In2TeSe [Cm], sheet, 2 layers / DFT-LDA / ionization energy 5.51 eV
BGaAlP3 [Imm2], (010) surface plane, t_film = 7.2 Å / revPBE+D3(BJ) / ionization energy 4.96 eV
Ge2SiN4 [P2_1/m], (010) surface plane, t_film = 4.6 Å / DFT (PBE) / ionization energy 6.00 eV
MgZnO2 [R-3m], (11-20) surface plane, t_film = 4.6 Å / DFT (PBE) / ionization energy 4.35 eV
rock-salt RbH [Fm-3m], (110) surface, 12.6 Å film / DFT (PBEsol) / ionization energy 3.16 eV
InGaAlSb3 [P3m1], (11-20) surface plane, t_film = 8.9 Å / hybrid DFT (HSE06) / ionization energy 5.08 eV
W4S3O5, atomically thin sheet / PBEsol0 (remark: doubtful) / ionization energy 6.13 eV
As4S2OSe3, sheet / DFT (r2SCAN) (remark: doubtful) / ionization energy 5.40 eV
Hg3B2O6 [R-3c], atomically thin sheet, 2L / DFT-LDA / ionization energy 6.80 eV
ZrO2 [P4_2/nmc], (100) surface plane, t_film = 7.2 Å / DFT (PBEsol) / ionization energy 5.87 eV
Sc2AlN3 [Cmcm], (001) surface plane, t_film = 8.7 Å / DFT (PBE) / ionization energy 3.52 eV
2H-WTe2 [P63/mmc], sheet, 1 layer / optB88-vdW / ionization energy 4.95 eV